Calculated properties

At the PBEsol ΔSCF on r2SCAN+rVV10 geometries level, a Fe atom (in C4FeO4; bonded to 4 C, and to O of the surface) of the adsorbed product of the step Fe(CO)5 → Fe(CO)4* + CO on hydroxylated monoclinic HfO2(-111) surface (2.3 terminal OH/nm², 2.3 bridging OH/nm²) (surface concentration Γ = 0.76 nm⁻²) (remark: its lab check passed, but had no case like this; its calibration, in a metal, may not carry over; the product may have lower forms; less sure, as electrons probably drifted into a level that the hole pulls down; less sure for a transition metal in a compound) shows a Fe 2p3/2 binding energy (referenced to the vacuum level of the adsorbate-free surface, calibrated to one measured line) of 714.38 eV.